monoclinic HfO2, (C_{O} + Ca_{Hf}) complex, charge +2, at a 3-fold site of O, C1 symmetry, local vibrational mode: the 2nd highest of 2, mainly a stretch of O-C
functional: r2SCAN
remark: its lab check passed, but had no case like this
¹²C→¹³C isotope shift of the harmonic frequency for the defect's C atom: -28.8 cm^-1
Δω_harm (¹⁶O → ¹⁸O at an O site 1.33 Å from the defect C): -20.5 cm^-1

zinc-blende BN, point defect Si_{B}, in its lowest form at each charge
functional: DD-r2SCAN
remark: not checked against measurements
minimum eigenvalue of the elastic dipole tensor P(q = -1), electron chemical potential at the VBM (positive for a defect that expands the host): 15.8 eV
middle eigenvalue of the elastic dipole tensor, charge state -1, EF at the valence band maximum (positive for lattice expansion): 29.7 eV
highest principal component of the elastic dipole tensor, P_max (charge state -1, Fermi level at the valence band maximum, positive for expansion of the host): 33.9 eV

Si(111), with one H on each top Si atom, etch step (*Si)GeH2Cl + HF(g) + H2O(g) → *SiH + GeH2ClF(g) + H2O(g) (HF breaking the last Ge-Si back bond, with H2O as the proton's relay), 1.15 nm² cell
functional: r2SCAN+rVV10
lower bound on the imaginary frequency of the transition state: 223 cm^-1

dehydrated a-SiO2 (strained, exposed Si sites, 1.4 free OH nm⁻²), O atom (in C6H15O3Si; bonded to C and Si; one of 2 alike) of reacted Si(OEt)4 (split into C6H15O3Si (on O) and C2H5O (on Si)), coverage 0.69 per nm²
functional: r2SCAN ΔSCF on r2SCAN+rVV10 geometries
remark: its lab check passed, but had no case like this; one small patch, and a learned potential made the glass; the surface is metastable, as it has a lower form; other products may be lower
O 1s binding energy (referenced to the vacuum level of the adsorbate-free surface, calibrated to one measured line): 537.66 eV
binding energy offset of the oxygen 1s photoemission peak from the substrate's own peak: -0.51 eV
O 1s core-level shift excluding final-state screening, relative to the same line of the substrate: -0.48 eV
final-state (screening) contribution to the O 1s binding energy shift from the substrate line: -0.03 eV

MoSi2 (space group I4/mmm), Ti migration by the vacancy mechanism, on Mo's site, paired with a vacancy of Mo
functional: RPBE on r2SCAN geometries
remark: not checked against measurements; may not be converged with the cell's size; a structure wasn't relaxed in its final electronic state
solute–vacancy binding enthalpy at 0 K (positive when the pair is bound): 0.05 eV

Mo(110) with an adatom, reaction Mo(hfac)* → Mo(hfac)(g) at the added Mo atom (originally bonded to 4 Mo), 1.75 nm² cell
functional: rev-vdW-DF2//r2SCAN+rVV10
remark: not checked against measurements; a state may be metastable
desorption energy (E_des) of the etch product: 6.91 eV

alpha-Al2O3 (space group R-3c), Hf on Al's site, charge +1
functional: r2SCAN
mean QTAIM charge q(O) of 3 atoms 2.0 Å from the centre of the defect: -1.54 e
mean QTAIM charge q(O) of 3 atoms 2.1 Å from the centre of the defect: -1.58 e
Bader atomic charge at a single Al site (distance to defect centre: 2.8 Å): 2.51 e
mean QTAIM charge q(Al) of 3 atoms 2.9 Å from the centre of the defect: 2.51 e
mean QTAIM charge q(O) of 3 atoms 3.2 Å from the centre of the defect: -1.67 e
mean QTAIM charge q(Al) of 2 atoms 3.3 Å from the centre of the defect: 2.51 e

a-InGaZnO4 (low density, 5.24 g/cc), In atom (bonded to 6 O at 2.12 to 2.40 Å), defect-free, quenched sample 2
functional: r2SCAN
remark: such values missed their lab check, which had only other elements; a learned potential made the glass
¹¹⁵In nuclear quadrupole coupling constant (C_Q): 231 MHz
electric-field-gradient (EFG) asymmetry η: 0.34

H-terminated Ge(100)-(2×1) (one H per dimer atom), etch step (*Ge)2(*GeH)GeH + HF(g) + H2O(g) → (*Ge)(*GeH)GeHF + *GeH + H2O(g) (HF breaking the Ge-Ge back bond, with H2O as the proton's relay), 1.28 nm² cell
functional: RPBE//r2SCAN+rVV10
remark: not checked against measurements
E_coads (both molecules before reaction, negative when bound): -0.01 eV
ΣE(isolated products) − ΣE(isolated reactants): 0.66 eV
energy of the adsorbed products relative to the separated reactants: 0.64 eV
desorption energy of the gas-phase product: 0.02 eV

[1-100]-tilt (11-22) symmetric grain boundary in hexagonal close-packed rhenium
functional: RPBE
remark: not checked against measurements
W_sep (work of separation): 6.04 J m-2

gaseous CoClBr2, name: dibromochlorocobalt
functional: B2GP-PLYP-D3(BJ)//ωB97X-D3(BJ)
remark: not checked against measurements; not a one-electron transition, so may not be a spectrum's first strong band
EA (vertical): 4.13 eV
anion vertical electron detachment energy (VEDE): 4.89 eV

gaseous RhI4, name: rhodium tetraiodide
functional: ωB97M-V//ωB97X-D3(BJ)
remark: not checked against measurements; unsure, as CCSD(T) disagrees; a ground state's spin is unsure
AIE (cation rearranges): 8.23 eV

diffusion of the Al vacancy along the coincidence interface of Al-terminated θ-CuAl2(001) with O-terminated α-quartz SiO2(0001), matched at 3:5 surface cells, rotated by 15°, SiO2 strained by 3.5% and -0.4%
functional: r2SCAN
remark: this method missed its lab check; an idealized interface; may depend on the cell's width
migration barrier Em, [010] direction: 1.28 eV
migration barrier Em, [-100] direction: 1.28 eV
migration barrier along the easiest direction, referenced to bulk: 0.73 eV
migration barrier in the easiest direction minus the bulk's, plus the segregation energy: -0.77 eV

4H-SiC (space group P63mc), Pt on Si's site, on the hexagonal site of Si, net spin 3 μB at charge -1 and 2 μB at charge -2
functional: HSE06
mass-weighted displacement ΔQ between charge states -1 and -2: 0.77 amu^½ Å
maximum displacement of any atom between the q = -1 and q = -2 geometries: 0.08 Å

In(NMe2)3 adsorbed on bare β-Ga2O3(010), coverage 0.73 per nm², intact
functional: r2SCAN+rVV10
remark: the surface is metastable, as it has a lower form
deformation energy of the surface: 1.99 eV
adsorbate strain energy (distortion/interaction analysis): 1.82 eV
ΔE_int of the deformed adsorbate and slab: -9.86 eV
Ec^nl contribution to E_ads: -0.94 eV

adsorbed CH2C(OH)CHCO on Pt(111)
functional: rev-vdW-DF2
remark: this method missed its lab check
adsorption energy ΔE_ads (exothermic negative): -2.92 eV
formation energy (gas-phase references: CH4, H2O, H2): 4.10 eV

the gas-phase dissociation Ge(NMe2)2⁻ → Ge(NMe2)⁻ + NMe2
functional: ωB97M-V//ωB97X-D3(BJ)
remark: not checked against measurements; a ground state's spin is unsure
fragmentation energy at 0 K: 2.63 eV

gas-phase reaction BiH2(SiMe3) → BiH + SiHMe3
functional: r2SCAN-D4//PBE0-D3(BJ)
remark: not checked against measurements; spin-orbit coupling is treated only roughly
ΔrH(298 K): 38.3 kJ/mol

gaseous SiI(OMe), name: iodo(methoxo)silicon
functional: binary-encounter-Bethe (BEB) theory on Hartree-Fock orbitals with an ωB97M-V threshold
remark: not checked against measurements
Maxwellian electron-impact ionization rate coefficient at Te = 2 eV: 6.5e-16 m³/s
Maxwellian electron-impact ionization rate coefficient at Te = 3 eV: 4.4e-15 m³/s
Maxwellian electron-impact ionization rate coefficient at Te = 5 eV: 2.4e-14 m³/s
Maxwellian electron-impact ionization rate coefficient at Te = 10 eV: 1.1e-13 m³/s

2×1 reconstruction of the clean Si(001) surface, reaction H2O(g) → OH* + H* (dissociative adsorption) at neighbouring atoms of two dimers in one row (bare Ge and bare Ge), 2.36 nm² cell
functional: transition-state theory on HSE06-D3(BJ)//r2SCAN+rVV10
remark: r2SCAN+rVV10 missed its lab check on barriers; a state with two lone dangling bonds may have a lower, spin-polarized form
log10 of the gas-surface reaction rate in s⁻¹ per free site at a reactant gas pressure of 1 Torr and 400 °C: -0.1
log10 of the gas-surface reaction rate in s⁻¹ per free site at a reactant gas pressure of 1 Torr and 600 °C: 0.4
log10 of the gas-surface reaction rate in s⁻¹ per free site at a reactant gas pressure of 1 Torr and 800 °C: 0.8
log10 of the gas-surface reaction rate in s⁻¹ per free site at a reactant gas pressure of 1 Torr and 1000 °C: 1.1

single Ru atom on S-deficient freestanding monolayer 1T-TiS2, one S atom removed from the top surface, where it lands from above
functional: r2SCAN+rVV10
remark: this method missed its lab check
height relative to the layer mid-plane (negative below): 1.63 Å

hydroxylated monoclinic ZrO2(-111), with 4.5 bridging OH per nm², HfCl4 adsorbed on a full inhibitor layer of acetylacetone (enol) (bound by Hacac + OH* → C5H7O2* + H2O; 3.0 per nm²), 1.33 nm² cell
functional: r2SCAN+rVV10
remark: the adsorbed precursor has a lower state, perhaps behind a barrier
d_min(Cl_molecule–H_inhibitor): 2.98 Å
height of the precursor Hf atom above the topmost heavy atom of the undisturbed layer: 2.3 Å
total Bader charge of the adsorbed molecule: 0.00 e

gaseous OsO2F, name: fluorodioxoosmium
functional: binary-encounter-Bethe (BEB) theory on Hartree-Fock orbitals with an ωB97M-V threshold
remark: not checked against measurements; its ionization threshold is unsure; Hartree-Fock's electronic state may differ from DFT's
Maxwellian electron-impact ionization rate coefficient at Te = 2 eV: 5.5e-17 m³/s
Maxwellian electron-impact ionization rate coefficient at Te = 3 eV: 6e-16 m³/s
Maxwellian electron-impact ionization rate coefficient at Te = 5 eV: 5.2e-15 m³/s
Maxwellian electron-impact ionization rate coefficient at Te = 10 eV: 3.6e-14 m³/s

the Σ3 (111)[1-10] symmetric tilt grain boundary in CsCl-type NiAl, pulled along its normal at 0 K with the lateral lattice held, 32-site bicrystal 4.0 Å across at its narrowest with boundaries 14 Å apart, 450 eV cutoff, strain counted from the clean bicrystal's length, tension positive
functional: r2SCAN
normal stress at 16.5% strain: 24.9 GPa
normal stress at 17.25% strain: 25.2 GPa